First-principles data

BiGaSeO6 in P-31c, at 300 K by r²SCAN => lattice thermal conductivity 5.0 W/(m K), isotopically pure lattice thermal conductivity 5.0 W/(m K), lattice thermal conductivity in 100 nm grains 3.8 W/(m K), lattice thermal diffusivity 2.0 mm²/s, isochoric heat capacity 2.57 MJ/(m³ K), heat capacity weighted anharmonic linewidth percent of frequency 1.8